{"compound": "Sc₆Sn₂O", "space_group": "P3̄m1, No. 164", "method": "LDA", "spin-fluctuation repulsion μs": 2.2}
{"compound": "Hf₆In₂N", "space_group": "P3̄m1, No. 164", "system": "(022̄1) slab", "method": "r²SCAN", "surface formation energy [J/m2]": 1.72}
{"compound": "PdSeO3", "space_group": "C2/m", "method": "G₀W₀@r2SCAN, before the exciton", "one-shot GW bandgap before subtracting the exciton binding energy [eV]": 2.18}
{"compound": "Hf₂Bi", "space_group": "I4/mmm, No. 139", "method": "r²SCAN", "mass density [g/cm3]": 13.29, "energy relative to competing phases [meV atom⁻¹]": 77, "energy of cohesion [eV/atom]": 5.14, "total DOS at the Fermi energy [per eV per atom]": 0.78}
{"compound": "In₄SbTe₃", "space_group": "I4/mmm, No. 139", "system": "(101) slab", "method": "r2SCAN+rVV10", "surface formation energy [J/m2]": 0.50}
{"compound": "Pr₂Rh₃Si", "space_group": "R3̄m, No. 166", "method": "r²SCAN", "remark": "4f moments left out", "magnetic moment [Bohr magnetons per atom]": 0.00}
{"compound": "Y₂AlSi₂", "space_group": "Immm, No. 71", "method": "r²SCAN", "shear modulus of elasticity [GPa]": 63, "elastic modulus [GPa]": 154}
{"compound": "Mg₂GaPN₄", "space_group": "Pc, No. 7", "method": "vdW-DF-cx", "calculated energy band gap [eV]": 3.40}
{"compound": "Ni₃Pt₇", "space_group": "P4/mmm, No. 123", "method": "r²SCAN", "V/N [Å³ per atom]": 14.1}
{"compound": "BaMnCuAs₂", "space_group": "I4̄m2, No. 119", "method": "r²SCAN", "minimum site-exchange energy of two unlike atoms [eV]": 0.27}
{"compound": "Li16NiFe8B7O32", "space_group": "C2", "method": "HSE", "E_form [eV/atom]": -2.10}
{"compound": "Ba₇Al₄Ge₉", "space_group": "Fmm2, No. 42", "system": "(131) slab", "method": "r²SCAN", "surface formation energy [J/m2]": 0.63}
{"compound": "molybdenum triboride", "space_group": "R3̄m, No. 166", "system": "dilute C impurity", "method": "r²SCAN", "enthalpy of solution of C substituting for B [eV]": 1.27, "heat of solution of carbon on the boron sublattice at the solubility limit [eV]": 1.96, "relaxation volume of C on the B site [Å3]": -1.8}
{"compound": "La₆WO₁₂", "space_group": "R3̄, No. 148", "method": "HSEsol", "V/N [Å³ per atom]": 15.6}
{"compound": "zinc chromite", "space_group": "Fd3̄m, No. 227", "method": "r2SCAN+rVV10", "E_form [eV/atom]": -2.32, "measured": "formation enthalpy -1548.1 kJ/mol, or -2.2921 eV/atom (298 K)"}
{"compound": "uranium tetraaluminide", "space_group": "Imma, No. 74", "method": "r2SCAN, from the Fermi surface", "⟨ωp⟩ [eV]": 2.54}